ordered Ba₀.₅Sr₀.₅C₂ (space group Cm, #8), (1,1) superlattice
functional: HSE06
mean nearest-neighbour (NN) distance of strontium for a coordination number of 9: 2.950 Å
mean nearest-neighbour (NN) distance of barium for a coordination number of 9: 3.058 Å